Simulation summary

crystal; space group; theory; remark; formation enthalpy [eV per atom]
Sc₃Pd₂Mg; P4/mmm, no. 123; HSE06; doubtful: it includes the strain energy of another functional's geometry; -0.7
Mg4LaSi3; P4/mmm; LDA; -; -0.4
LuTi₂Ga₄; I4/mmm, no. 139; OFR2; -; -0.6
D022 WNi₃; -; PBEsol; -; -0.1
Mg₃Zn₂Sn; P4/mmm, no. 123; r²SCAN+SOC; -; -0.1
ScInZr₂O₄; Cmmm, no. 65; HSE06; -; -2.2
Pt₃STe₅; R3, no. 146; rVV10; -; -0.3
Ga3N2P; I-4m2; r²SCAN+D3(BJ); -; -0.4
Rb2HgSe2; I4/mmm; r2SCAN; -; -1.0
NbTi2AlB; P4/mmm; PBEsol; -; -0.3
ordered Ta₀.₂₅Nb₀.₇₅B; Cm, no. 8; PET-OMat-S (machine-learned potential); -; -0.8
NbNi₅; P6̄2m, no. 189; HSE06; -; 0.0
RbNaLi2S2; P4mm; PET-OMat-S (machine-learned potential); -; -1.2
NbWCN; Pmn2₁, no. 31; PET-OMAD-S (machine-learned potential); -; -0.7
Ti₃RuCN₃; Pmm2, no. 25; SevenNet-l3i5 (machine-learned potential); -; -1.0
ordered Cd₀.₇₅Hg₀.₂₅S₀.₅Se₀.₅; Pmm2, no. 25; PET-OMAD-S (machine-learned potential); -; -0.5
SrCdOSe; P63mc; PBEsol; -; -1.7
CaLaAgS₃; P2₁/m, no. 11; rSCAN; doubtful: it includes the strain energy of another functional's geometry; -1.9
ScPd₂Si₂; I4/mmm, no. 139; PBEsol; -; -0.9
Hf₂Ir; I4/mcm, no. 140; PBEsol; -; -0.7
LiCuAl₂SeTe₃; P1, no. 1; MS2; doubtful: it includes the strain energy of another functional's geometry; -0.6
TiTaRuAl₃; Amm2, no. 38; r2SCAN; -; -0.4
MgCd2Zn2S5; R3m; r2SCAN; -; -1.0
ordered In₀.₅Al₀.₅Si; P4/mmm, no. 123; LDA; -; 0.3
PbSi₃CGe₃; R3m, no. 160; PET-OMat-S (machine-learned potential); -; 0.3
RbCuC₂; P4₂/mmc, no. 131; HSE06; -; 0.2
CdInGaSiO6; R3; optB88-vdW; -; -2.0
AgCuIn2Bi2; F222; PET-MAD-S 1.6 (machine-learned potential); -; 0.1
Cs₂BiF₆; P3̄m1, no. 164; HSE06; -; -2.5
Rb₂NaAgTiSe₄; C222, no. 21; AM05; -; -1.1
Ba₂YS₃; P3̄m1, no. 164; r2SCAN; -; -2.4
MgZnIn2F6; Fm-3m; HSE06; -; -2.5